Within ensemble Monte Carlo (on r2SCAN's valleys corrected by HSE06), Ag₂MgGeS₄ [Pc] (bands: hse06, direction: fastest, kelvin: 300, field: 100, length: 50) is found to have an electron peak velocity v_peak of 1.59 10⁷ cm/s, an applied field needed to bring electrons to 90% of their highest drift velocity of 56 kV/cm, an electron peak-velocity field of 76 kV/cm, a drop in electron drift velocity from its peak to its value at twice the peak field of 28 %, a v_drift (electrons, F = 100 kV/cm) of 1.49 10⁷ cm/s and a mean electron energy ⟨E⟩ (F = 100 kV/cm) of 0.355 eV.

The (001) surface plane of SrTi₂As₂O [P4/mmm] was studied in r²SCAN, where its electron work function equals 1.70 eV.

CdTi₂O₅ [Cmcm] (gap: HSE06, wavelength: 589, thickness: 500) was studied in r²SCAN, where its theoretical Kane energy parameter of the lowest vertical band-to-band transition equals 0.44 eV.

CuGaTeS [I2₁2₁2₁] was studied in HSE, where its theoretical electronic band gap equals 1.32 eV.

Within Boltzmann equation in the hybrid HSE06, TiV₂O₄ [Fd-3m] (temperature: 300) is found to have an average phonon broadening relative to mode frequency at 300 K from the BTE with the HSE06 hybrid functional of 0.94 %.

CuV₂O₆ [P-1] was studied in r2SCANh, where its cell volume per atom equals 12.3 A^3/atom.

Within Boltzmann equation in r2SCAN, Cu₂Al₂TeSe₃ [C2] is found to have an off-diagonal share of the lattice thermal conductivity at 300 K from r2SCAN Boltzmann transport of 1.62 %, a κL anisotropy (max/min) at 300 K from the r²SCAN phonon BTE of 1.12, a r2SCAN BTE phonon thermal conductivity κph in the direction of poorest heat conduction at 300 K of 5.44 W m⁻¹ K⁻¹, a mean fractional phonon linewidth at T = 300 K from r²SCAN Boltzmann transport calculations of 1.80 % and a r²SCAN-calculated mean κph at 300 K of 5.75 W m⁻¹ K⁻¹.

HfTaPt₆ [P6₃/mmc] was studied in r²SCAN, where its cell volume per atom equals 15.8 A^3/atom.

Within r²SCAN, B2 MnNi [Pm-3m] is found to have a largest atom-resolved magnetic moment of 3.78 μB, a magnetization of 2.25 T, an absolute spin polarisation at the Fermi level of 39 % and an energy change from FM to the most stable non-FM ordering of 141 meV per magnetic atom.

Within r²SCAN, Pt₃Au [Pm-3m] is found to have a bulk elastic modulus of 240 GPa.

Within phonons at Γ and the response to a field (r2SCAN), Ag₂Ga₂TeS₃ [C2] is found to have an AMSET input static dielectric constant ε0 of 10.1 and an effective polar-optical-phonon (POP) energy of 31 meV.

Within r²SCAN, Li₂YTa₂O₇ [I4/mmm] is found to have an enthalpy of formation of -2.96 eV/atom.

Within r2SCAN+rVV10, In4SbTe3 [I4/mmm] (species: O2) is found to have an energy released on O₂ uptake of 5.83 eV per molecule and an O₂ uptake by weight in the first reaction step of 2.5 %.

Hf₅CrSb₂ [I4/mcm] was studied in r²SCAN, where its bulk elastic modulus equals 120 GPa.

Within r²SCAN, CdGaAsS [R3m] is found to have an aa component of the lattice thermal conductivity tensor at 300 K (BTE with r2SCAN force constants) of 14.70 W m⁻¹ K⁻¹, a b-axis κl at T = 300 K obtained by solving the BTE with the r²SCAN functional of 14.70 W m⁻¹ K⁻¹, a κL along c at 300 K (r2SCAN-BTE) of 12.13 W m⁻¹ K⁻¹, a phonon mean free path at which the normalized cumulative κL reaches 0.5 (BTE with r2SCAN, T = 300 K) of 107.9 nm, a directionally averaged lattice thermal conductivity κl at 300 K for a monoisotopic composition (Peierls–Boltzmann equation, r2SCAN) of 14.31 W m⁻¹ K⁻¹ and a relative weight of four-phonon processes in the scattering of heat-conducting phonons at 300 K (r2SCAN Boltzmann transport) of 15.2 %.

Cu₂InAlSe₂S₂ [P1] was studied in r²SCAN, where its bulk elastic modulus equals 73 GPa.